First-principles data

[DFT (r2SCAN)] W_Ga with an additional F near the a-SiO2/a-InGaZnO4 interface, model 2, 2.5 Å into the amorphous InGaZnO4 from interface 1 (remark: one site in one model; shallow levels aren't counted; includes a wider rearrangement of the stack): stable charge across the gap of amorphous InGaZnO4 = 2 e